Computed values

## ordered MgSe₀.₅S₀.₅ (P4̄m2, #115)
the study of doping limits (r2SCAN+rVV10, against HSE06's band edges) results
n-type doping limit below the conduction-band bottom: -0.74 eV
p-type doping limit above the valence-band top: 0.38 eV

## Hf₄MnBi₂ (I4/mcm, #140)
r2SCAN+rVV10 results
density: 12.44 g/cm³
energy above competing phases: -84 meV/atom
cohesive energy: 5.37 eV/atom
states at Fermi level: 0.50 per eV per atom

## Sc₇TaMo₁₂O₄₈ (P1, #1)
DFT-HSE06 results
theoretical band gap: 0.32 eV

## Sc₄Sb₃S(010) surface (Cmmm, #65)
r2SCAN+rVV10 results
surface energy: 0.72 J/m2

## InV2O5 (Cmcm)
DFT-r2SCAN results
remark: the magnetic order is undecided
net moment: 0.38 μB/atom

## TiW (Cmmm)
DFT-r2SCAN results
volume: 16.0 Å³/atom

## Zr₈BN₇ (Fm3̄m, #225), no spin
DFT-r2SCAN results
theoretical band gap: 0.00 eV

## La₂(CN₂)₃ (C2/c, #15)
DFT-r2SCAN results
density: 4.41 g/cm³
energy above competing phases: 6 meV/atom
cohesive energy: 6.32 eV/atom

## Al₂HfO₅ (Cmcm, #63), interstitial arsenic (Asᵢ)
the study of a defect (r2SCAN, against HSE06's band edges) results
defect's formation energy in mid-gap, under the growth that favours it: 3.19 eV
interstitial's formation energy in mid-gap, from its element: 3.19 eV

## Sn3Te (P4/mmm)
r2SCAN+rVV10 results
volume: 29.5 Å³/atom

## Mo2RuB2 (Pnnm), (221) surface
BEEF-vdW, on RPBE's structures results
adsorption energy of H by BEEF-vdW: -0.72 eV

## TlSc₄Se₃ (R3̄m, #166)
DFT-r2SCAN results
volume: 21.5 Å³/atom

## Bi₇RhSi₈O₂₈ (P1, #1)
DFT-r2SCAN results
shear modulus: 45 GPa
Young's modulus: 117 GPa

## NbSn (P213)
DFT-r2SCAN results
net moment: 0.00 μB/atom

## Ti₂SnO₆ (P3̄1m, #162)
DFT-r2SCAN results
density: 5.33 g/cm³
energy above competing phases: 45 meV/atom
cohesive energy: 6.09 eV/atom

## Zr3GeO8 (I-42m), (001) surface
DFT-r2SCAN results
semilocal electron affinity: 3.34 eV
semilocal ionisation energy: 7.94 eV

## MgMnTi₂O₆ (R3, #146)
DFT-HSE06 results
net moment: 0.00 μB/atom

## RbMn₄Se₈ (R3̄m, #166)
r2SCAN+U results
shear modulus: 9 GPa
Young's modulus: 22 GPa

## Sr₈Y₃Cu₈GaNb₄O₃₂ (Imm2, #44)
DFT-r2SCAN results
largest atomic moment: 0.53 μB
magnetisation: 0.00 T

## Ba7ScW8O32 (I-4)
B3LYP results
remark: the magnetic order is undecided
net moment: 0.02 μB/atom

## ordered CdSnAs₀.₅P₁.₅ (C2, #5)
the Wannier-Mott model (on r2SCAN's masses and permittivity) results
remark: by the Wannier-Mott model
theoretical binding energy of the exciton that the optical gap counts: 0.00 eV

## AgBi₂S₃Cl (P2₁/m, #11)
r2SCAN+rVV10 results
net moment: 0.00 μB/atom

## InGaSeS (R3m)
r2SCAN+rVV10 results
density: 4.84 g/cm³
energy above competing phases: 40 meV/atom
cohesive energy: 3.54 eV/atom

## WMo₂O₆ (P4₂/mnm, #136)
r2SCAN+U+rVV10 results
density: 7.39 g/cm³
energy above competing phases: -10 meV/atom